We ran PET-OMAD-S (machine-learned potential) on tetragonal CsZn₄BiAs₂ (space group P4/mmm, tetragonal) (at 2 GPa) (remark: without LO-TO splitting) and found that its highest-frequency Γ mode without LO–TO splitting is 229 1/cm.
We ran PBEsol on orthorhombic GaAl₂P₃ (space group Imm2, orthorhombic) (at 8 GPa) (remark: without LO-TO splitting) and found that its highest-frequency Γ mode without LO–TO splitting is 489 1/cm.
We ran HSE06 on tetragonal BaMg₃La₂ (space group P4/mmm, tetragonal) (-4.5% uniaxial strain along [110]) (remark: without LO-TO splitting) and found that its highest-frequency Γ mode without LO–TO splitting is 214 1/cm.
We ran r2SCAN on rocksalt TaC (space group Fm3̄m, cubic) (+3% uniaxial strain along [111], other dimensions held) (remark: without LO-TO splitting) and found that its highest-frequency Γ mode without LO–TO splitting is 512 1/cm.